DFT results

r²SCAN+rVV10 run on Sc2Mn3Zn3Cd (Cm) (remark: doubtful: the cell and its end members may not have kept one structure) finished: formation energy referenced to the Fmmm phases of Sc2Mn3Zn4 and Sc2Mn3Cd4 = 64.03 meV atom⁻¹